amorphous oxide with a metal composition of In:Ga:Zn = 2:1:1, O atom (bonded to 3 In and 1 Zn at 1.98 to 2.31 Å), no defects, quench #7 | r2SCAN with semicore states (remark: such values missed their lab check; a learned potential made the glass) | quadrupole coupling C_Q of ¹⁷O -2.19 MHz
reaction Al(N(CH3)2)(iPr-amd)* → Al(iPr-amd)* + N(CH3)2* on Al/Ni-terminated NiAl(110), iPr-amd: N,N'-diisopropylacetamidinate | harmonic transition-state theory on r2SCAN+rVV10//rev-vdW-DF2 (remark: the same calculation in rev-vdW-DF2 missed its lab check on barriers; the saddle has no imaginary mode on a rigid slab; the saddle is mainly another motion than the bond's breaking) | log10 of the forward rate constant in s⁻¹ (200 °C) 2.5 | log10 of the forward rate constant in s⁻¹ (300 °C) 4.4 | log10 of the forward rate constant in s⁻¹ (400 °C) 5.7 | log10 of the backward rate constant in s⁻¹ (300 °C, per site at unit coverages) 9.2
gaseous Mo(thd)3, thd: 2,2,6,6-tetramethyl-3,5-heptanedionato | ωB97M(2)//PBE0-D3(BJ) | energy of the broken-symmetry doublet relative to the quartet 71.9 kJ/mol
Mo2N (I41/amd), freestanding [100]-oriented nanowire, 0.57 nm in diameter,, 9-atom Mo6N3 repeat unit, axial transport at 300 K | PBEsol on rescaled r2SCAN geometries (remark: not checked against measurements; partly reconstructed from the ideal cut; gapped, so only thermal carriers conduct and the value is very unsure) | ballistic conductance 0.0871 G₀ | ballistic conductance per cross-sectional area 0.0270 ×10¹⁵ S/m² | ratio to the bulk's ballistic conductance per area 0.0283 | ratio to the bulk's conductivity (at the same constant relaxation time) 0.0075